Simulation summary

r2SCAN run on AlBSb₂ (Pmn2₁) finished: atomic volume = 23 Å^3/atom